First-principles data

| Crystal | System | Functional | Remark | Electronic reaction energy [eV] | Reaction free energy with each gas at 1 bar (200 °C) [eV] | Reaction free energy with each gas at 1 bar (300 °C) [eV] | Reaction free energy with each gas at 1 bar (400 °C) [eV] |
|---|---|---|---|---|---|---|---|
| the reaction Mo(PF3)6(g) + 6 N2O(g) → Mo(s) + 6 POF3(g) + 6 N2(g) | - | r2SCAN+rVV10//rev-vdW-DF2 | this method missed its lab check, putting depositions too far uphill | -16.88 | -20.76 | -21.48 | -22.20 |
| reaction 3 Rh(C2H4)2Cp(g) + 4/3 Si3H8(g) → Rh3Si4(s) + 3 CpH(g) + 6 C2H4(g) + 23/6 H2(g) | - | RPBE//rev-vdW-DF2 | this method missed its lab check, putting depositions too far uphill | -5.11 | -10.69 | -11.79 | -12.87 |
| reaction Ir(CH2CHCH2)3(g) + 9/2 N2H4(g) → Ir(s) + 9 HCN(g) + 12 H2(g) | - | r2SCAN+rVV10//rev-vdW-DF2 | this method missed its lab check, putting depositions too far uphill | 11.22 | -2.12 | -4.25 | -6.42 |
| reaction Ru(CH2CHCHCH2)(PhEt)(g) + 11/2 O2(g) → Ru(s) + PhEt(g) + 4 CO2(g) + 3 H2O(g) | PhEt: ethylbenzene | r2SCAN+rVV10//rev-vdW-DF2 | this method missed its lab check, putting depositions too far uphill | -24.06 | -24.92 | -25.13 | -25.34 |
| reaction Co(Me-amd)2(g) + 2 SiH3N(CH3)2(g) → CoSi2(s) + 2 CH3NC(CH3)NCH2(g) + 2 CH3NCH2(g) + 5 H2(g) | Me-amd: N,N'-dimethylacetamidinate | optB88-vdW//rev-vdW-DF2 | this method missed its lab check, putting depositions too far uphill | 3.16 | -1.11 | -1.84 | -2.57 |
| reaction Rh(EtCp)(chd)(g) + 9/2 CH3CH(CH3)OH(g) → Rh(s) + 9/2 CH3C(CH3)O(g) + 13/2 C2H4(g) | chd: 1,3-cyclohexadiene | optB88-vdW//rev-vdW-DF2 | this method missed its lab check, putting depositions too far uphill | 4.44 | -1.09 | -2.11 | -3.11 |
| reaction Ir(acac)(CO)2(g) + 2 AlI3(g) → IrAl(s) + Al(acac)I2(g) + 2 CO(g) + 2 I2(g) | acac: acetylacetonate | rev-vdW-DF2 | this method missed its lab check, putting depositions too far uphill | 0.79 | -0.42 | -0.65 | -0.88 |
| reaction Ti(N(CH3)2)2Cl2(g) + 2 SiCl4(g) + 4 H2(g) → TiSi2(s) + 2 CH3NCH2(g) + 10 HCl(g) | - | r2SCAN+rVV10//rev-vdW-DF2 | this method missed its lab check, putting depositions too far uphill | 11.28 | 7.37 | 6.63 | 5.89 |